a-SnAsSe (atomic ratio Sn:As:Se = 10:24:66) by r2SCAN+rVV10 (remark: a learned potential made the glass) => density 4.540 g/cm³, Young's modulus 16.420 GPa, mean coordination 2.483, mean bond length 2.472 Å, formation energy -0.101 eV/atom
a-GeSbTeS (atomic ratio Ge:Sb:Te:S = 17:20:54.8:8.2) by a learned potential => density 5.454 g/cm³, number density 30.061 atoms/nm³, mean coordination 2.872